Formula  Symmetry  Theory  Formation energy [eV per atom]
TcB3O8  P21  r2SCAN+rVV10  -2.06
HgAg2SiSe3S  Cm  r2SCAN+rVV10  -0.32
Cd7Mg8AgTe16  Pm  r2SCAN  -0.76
Al2MgGeAs4  Pmn21  r2SCAN+rVV10  -0.47
V4Ca5O15  P1  r2SCAN  -2.97
Ti4SiB6  Cmmm  r2SCAN  -0.94
Sn2BaCs2O6  I4/mmm  r2SCAN  -1.91
PbIr  P63/mmc  PBEsol  0.30
Sn4Ti3Hf2N3  R3m  r2SCAN  -0.99
Ta2HfC3  P-3m1  r2SCAN  -0.85
La7Se10  Cc  r2SCAN  -2.32
Gd3GaO6  Cmc21  r2SCAN  -3.35
InKS2  I4/mcm  HSE06+D3  -1.13
TiGeO3  R-3  r2SCAN  -2.45
Be3Al2F12  R-3c  r2SCAN  -3.67
Zr5ScN6  C2/m  r2SCAN  -2.00
VO(AsO4)  P4/n  r2SCAN  -1.86
Mo9O23F8  Cm  r2SCAN+U+rVV10  -2.07
Rh3BO6  Pnma  r2SCAN  -1.28
Al4Gd3Si2O4N7  P4bm  r2SCAN+rVV10  -2.19
GaBi5GeSi5O21  P1  B3LYP  -2.12
Ir5Os4  I4/mmm  r2SCAN  0.03
Ba3V6O19  P1  r2SCAN  -2.71
ScHf3P4  Pm-3m  r2SCAN+rVV10  -1.49
SnAs2O7  C2  r2SCAN  -1.44
Sc3KAs2Te2  R-3m  r2SCAN  -1.49
SnNi2Co2Mn2Ge  Amm2  r2SCAN  -0.18
TaLuCa2O6  Pc  r2SCAN  -3.45
TiScSb  P4/nmm  r2SCAN  -0.81
Cd2Nd2Ba2H  I4/mmm  r2SCAN+rVV10  -0.32
Th2RbSb3  P-3m1  r2SCAN+rVV10  -0.94
VCuK2Se4  Fddd  r2SCAN+rVV10  -1.03